First-principles data

1. monoclinic SrAsH (space group P21/m), (010) biaxial strain, ε = +0.8%: r2SCAN meta-GGA E_strain 0.606 meV per atom, avg. in-plane stress (+ = tension) 0.538 GPa
2. monoclinic Ta2Mo2C3 (space group C2/m): r2SCAN meta-GGA (remark: without LO-TO splitting) top zone-centre optical mode 706 cm^-1